First-principles data

Within r2SCAN, Sn3Ge3N8 (No. 166) is found to have an elastic shear modulus of 141 GPa and an E-modulus of 346 GPa.